Compound, Symmetry, Functional, E_f [eV per atom]
cubic ZrPdAgZn, F4̄3m, DFT (r2SCAN), -0.3
monoclinic BaAgSn₂S₆, C2/c, r2SCAN+rVV10, -0.8
triclinic Ni₄Rh₇Ir, P1̄, DFT (r2SCAN), 0.0
orthorhombic Mg₂CuGa₃, Pmm2, DFT (r2SCAN), -0.1
tetragonal Ca₂NpF₈, I4/mmm, DFT (r2SCAN), -4.1
orthorhombic FrLaZnTe₃, Cmcm, r2SCAN+rVV10, -1.3
monoclinic YAgTeSe, P2₁, r2SCAN+rVV10, -1.2
tetragonal La₂Rh₃AgGe₄, P4̄m2, DFT (r2SCAN), -0.8
monoclinic Mn₃O₄(OH)₂, C2/m, r2SCAN+U, -1.7
rhombohedral RhCu₆, R3̄m, DFT (r2SCAN), 0.0
tetragonal MgZrMn₂Ge₂, P4mm, DFT (r2SCAN), -0.4
monoclinic CaMg₃Au, P2₁/m, DFT (r2SCAN), -0.4
tetragonal RbNa₂SbS₄, I4̄2m, r2SCAN+rVV10, -1.0
orthorhombic HfTiFe, Imma, DFT (r2SCAN), -0.1
Y3GaC, Imma, DFT (r2SCAN), -0.6
monoclinic Rb₂Ho₂PaSe₆, C2/m, r2SCAN+rVV10, -1.9